DFT results

- wurtzite AlN doped with B (16.7% of all cation sites), with the dopants filling adjacent c-planes in sequence, stress-free, Al40B8N48 cell: r2SCAN (remark: the same calculation in r2SCAN+rVV10 missed its lab check) electronic dielectric constant in the basal plane 4.29, ε_∞,∥ 4.42
- Ca and Si co-doped wurtzite AlN (8.33% and 8.33% of cation sites, respectively), (0001) film at -2% biaxial strain, one quasi-random Al40Ca4Si4N48 cell: r2SCAN+rVV10 (remark: this method missed its lab check) electronic dielectric constant in the basal plane 4.31, ε_∞,∥ 4.54
- wurtzite GaN with Ca on 12.5% of the cation sites and Hf on 12.5% of the cation sites, stress-free, one quasi-random Ga36Ca6Hf6N48 cell: LDA (remark: the same calculation in r2SCAN+rVV10 missed its lab check) electronic dielectric constant in the basal plane 6.13, ε_∞,∥ 6.33
- wurtzite GaN doped with 33.3% Y on the cation sites, (0001) film at -2% biaxial strain, one quasi-random Ga32Y16N48 cell: r2SCAN (remark: the same calculation in r2SCAN+rVV10 missed its lab check) electronic dielectric constant in the basal plane 5.94, ε_∞,∥ 6.04
- wurtzite GaN with Zn on 2.08% of the cation sites and O on 2.08% of the anion sites, stress-free, one quasi-random Ga47ZnN47O cell: r2SCAN (remark: the same calculation in r2SCAN+rVV10 missed its lab check) electronic dielectric constant in the basal plane 5.36, ε_∞,∥ 5.52
- wurtzite AlN with Zn on 8.33% of the cation sites and Hf on 8.33% of the cation sites, (0001) film at +3% biaxial strain, one quasi-random Al40Zn4Hf4N48 cell: r2SCAN+rVV10 (remark: this method missed its lab check) electronic dielectric constant in the basal plane 4.68, ε_∞,∥ 4.93
- wurtzite-structure AlN with 6.25% cation-site occupancy by hafnium and 2.08% charge-compensating metal-site vacancies, (0001) film at +2% biaxial strain, one quasi-random Al44Hf3N48 cell: r2SCAN+rVV10 (remark: this method missed its lab check) electronic dielectric constant in the basal plane 4.44, ε_∞,∥ 4.62
- Mg and Si co-doped wurtzite AlN (16.7% and 16.7% of cation sites, respectively), (0001) film at -2% biaxial strain, one quasi-random Al32Mg8Si8N48 cell: r2SCAN (remark: the same calculation in r2SCAN+rVV10 missed its lab check) electronic dielectric constant in the basal plane 4.17, ε_∞,∥ 4.41
- Mg and Si co-doped wurtzite AlN (8.33% and 8.33% of cation sites, respectively), (0001) film at -1% biaxial strain, one quasi-random Al40Mg4Si4N48 cell: r2SCAN (remark: the same calculation in r2SCAN+rVV10 missed its lab check) electronic dielectric constant in the basal plane 4.18, ε_∞,∥ 4.40
- Mg and Hf co-doped wurtzite AlN (25% and 25% of cation sites, respectively), stress-free, one quasi-random Al24Mg12Hf12N48 cell: LDA (remark: the same calculation in r2SCAN+rVV10 missed its lab check) electronic dielectric constant in the basal plane 5.42, ε_∞,∥ 5.81
- wurtzite AlN doped with 33.3% Ga on the cation sites, stress-free, one quasi-random Al32Ga16N48 cell: r2SCAN (remark: the same calculation in r2SCAN+rVV10 missed its lab check) electronic dielectric constant in the basal plane 4.53, ε_∞,∥ 4.71
- wurtzite AlN with Li on 2.08% of the cation sites and Ti on 4.17% of the cation sites, stress-free, one quasi-random Al45Ti2LiN48 cell: PBEsol (remark: the same calculation in r2SCAN+rVV10 missed its lab check) electronic dielectric constant in the basal plane 4.76, ε_∞,∥ 5.05